Crystal	Space group	Case	Theory	Remark	Result
cubic GaAs	-	Ru_{Ga} center, net spin 1 μB at charge 0 and 2 μB at charge -1	HISS + one-dimensional multiphonon theory with HSE06 coupling	the spin is unsure; from an extrapolated curve; depends on where the coupling is taken; such values missed their lab check badly, and real capture can be far faster	σn (direct multiphonon, 300 K, q = 0) 2e-22 cm²
the second transition state in the aqueous cleavage of the Sn-O bond of Sn(OH)3-OSn(OH)2CH3 (a cluster model of a tin-oxo resist) by H2O2 (keeping its O-O bond)	-	3 further explicit waters, etchant at 1 mol/L, a path on which the metal first binds the new group; at this point: 2 H transfers	B3LYP-D4/C-PCM	-	Sn-O bond distance (bond to the leaving group) 2.227 angstrom; magnitude of the imaginary vibrational frequency 419 cm-1
trilayer MoSe₂–WSe₂–MoSe₂ stacked AbA–BcB–AbA from the bottom up	-	sites lettered from the bottom, anions in capitals, strained to a common lattice	LDA	not checked against measurements	van der Waals gap between the facing atomic planes of layers 1 and 2 from the bottom 3.066 angstrom; van der Waals gap between the facing atomic planes of layers 2 and 3 from the bottom 3.066 angstrom
conversion of [Sn(H₂O)₅]²⁺ to [Sn(C₃H₄N₂)(H₂O)₃]²⁺ in water with uptake of one C₃H₄N₂ and loss of 2 H₂O	-	ligand, in any protonation state: imidazole	LC-ωPBE-D3(BJ)/SMD//B3LYP-D4 with no outer waters	the same calculation in ωB97M-V/SMD missed its lab check; the method's mean absolute error on like measurements is 8.8 log units	log10 of the complex formation constant at 25 °C 7.2
non-crystalline In–Ga–Zn oxide with [In]:[Ga]:[Zn] = 3:1:1	-	In atom (neighbours O at 2.05, 2.14, 2.19 and 2.30 Å; nearest metal Zn at 3.01 Å; 2.12 Å from the defect) with the most spin in its sphere at an O vacancy (charge +1; the missing O was bonded to 4 In; nearest metals In at 2.1 Å, In at 2.2 Å, In at 2.5 Å, In at 2.6 Å and In at 3.6 Å)	r2SCAN	not checked against measurements; a learned potential made the glass; the structure isn't a minimum in HSE06; this method's Ga and In couplings were 30 to 70% too small in two measured radicals; the isotropic part lacks core polarization; this form is never the stable one in HSE06	isotropic hyperfine parameter a for In-115 2040 MHz; ¹¹⁵In HFCC (smallest-magnitude principal component) 1968 MHz; principal value of A(¹¹⁵In) with the second-largest magnitude 1972 MHz; principal value of A(¹¹⁵In) with the largest magnitude 2180 MHz
amorphous HfO₂ with 6.7×10¹⁴ OH/cm²	-	reaction O-H* + Ti(OiPr)4 → O-Ti(OiPr)3* + iPrOH (first ligand exchange), 1.19 nm² cell	HSE06-D3(BJ)//r2SCAN+rVV10	r2SCAN+rVV10 missed its lab check on barriers; crowded by its periodic images; one patch of a glass that a learned potential made	activation energy from the adsorbed state 0.48 eV; ETS − E(separated reactants) -2.24 eV; reverse barrier from the adsorbed products 0.23 eV
Ti in place of one Si atom 4.6 Å below the Si-terminated NiSi2(111) surface	-	-	rev-vdW-DF2	-	Ti height above the topmost atoms of the clean surface -4.57 angstrom; Ti offset from the lattice site 0.05 angstrom; d_min(Ti–Ni) 2.41 angstrom; d_min(Ti–Si) 2.70 angstrom; AIM atomic charge q_Ti 1.26 e; largest host-lattice atomic displacement u_max 0.15 angstrom
β-Si₃N₄	-	B hopping between interstitial positions, path: the lowest for long-range travel along one line, charge +1	PBEsol	not checked against measurements	ΔP_min, lowest principal value of the transition-state elastic dipole tensor less the orientational average of the ground-state one (P > 0 for expansion) 1.3 eV; second-largest eigenvalue of the migration dipole tensor P_sad − ⟨Pgs⟩, ground state averaged over its orientations, positive sign for dilation 4.9 eV; highest principal value of the activation elastic dipole tensor (saddle point minus orientation-averaged ground state, positive for expansion) 21.5 eV
Si dangling bond (backed by two Si and one Ge) with added H near the interface of HfO2/SiO2 on Si0.5Ge0.5(001) strained to Si	-	0.6 Å into the Si0.5Ge0.5 from interface 1, the upper (001) face of Si0.5Ge0.5 against SiO2	r2SCAN	one site in one model; a lower structure may be missing; includes a wider rearrangement of the stack; the same calculation in HSE06 missed its lab check	binding energy (positive if bound) relative to interstitial H 6.7 Å into the Si0.5Ge0.5 (Fermi level at the VBM of Si0.5Ge0.5) 2.51 eV
bare Mo(110) slab	-	reaction HfCp(NMe2)3 → C11H22HfN3* + H* (by C-H scission; HfCp(NMe2)3 = (cyclopentadienyl)tris(dimethylamido)hafnium), 1.12 nm² cell	RPBE//r2SCAN+rVV10	not checked against measurements	adsorbed-product state energy with respect to the isolated reactants -0.16 eV
Si-doped Pbcn HfO₂ (6.25 cat.% Si)	-	clamped to the polar phase's (001) plane at 0% biaxial strain, in its own lowest orientation, one quasi-random Hf30Si2O64 cell	HSE06 on r2SCAN+rVV10 geometries	not checked against measurements	energy relative to the polar orthorhombic Pca2_1 film 14.0 meV per formula unit
ionization equilibrium [Ta(O₂)₂(OH)₂(H₂O)]⁻ ⇌ H⁺ + [Ta(O₂)₂(OH)₃]²⁻ in water	-	ligand, in any protonation state: peroxide	r2SCAN-D4/SMD//B3LYP-D4 with 12 explicit outer waters	the same calculation in ωB97M-V/SMD missed its lab check; the method's mean absolute error on like measurements is 2.6 log units	pKa (25 °C) 7.0
C vacancy with N in place of Si beside it near the interface of SiO2 on the polar faces of 4H-SiC	-	3.8 Å into the 4H-SiC from interface 1, the Si face, (0001), of 4H-SiC against SiO2	HSE06	one site in one model; the defect moves or rebonds away from this site; includes a wider rearrangement of the stack; not checked against measurements	passivation reaction energy (negative if exothermic) exchanging atoms with N2 molecules and Si (Fermi level at mid-gap of 4H-SiC) 0.25 eV
B-Ta₂O₅	-	Tiᵢ center, in the growth that favours it most, with chemical potentials relative to the elements of -1.77 eV for Ti	r2SCAN with HSE06 band edges	a lower state may be missing; not checked against measurements	E_form at the VBM (q = +4) -13.91 eV; E_form at the VBM (q = +3) -10.48 eV; E_form at the VBM (q = +2) -6.72 eV; E_form at the VBM (q = +1) -2.74 eV; E_form at the VBM (q = 0) 1.45 eV; midgap formation energy -4.43 eV
adsorbed Cl atom on Co/Si-terminated CoSi(100) in the presence of preadsorbed Si (16.6 atoms nm⁻²)	-	1.56 nm² cell	optB88-vdW//rev-vdW-DF2	the same calculation in rev-vdW-DF2 missed its lab check on clean surfaces; the surface itself rearranges; the layer rearranges into a lower form than its reference	E_ads (negative if bound) -4.65 eV
Ir	Fm3̄m, #225	Co_Ir at the (111) intrinsic stacking fault	r2SCAN	-	Q_Bader(Co), site nearest the fault plane 0.61 e; nearest-neighbour distance of Co at the site closest to the fault plane 2.697 angstrom; QTAIM charge of Co at a site remote from the fault 0.61 e; nearest-neighbor distance of Co far from the fault 2.7 angstrom; defect relaxation volume away from the fault, in the bulk-like region -2.4 Å^3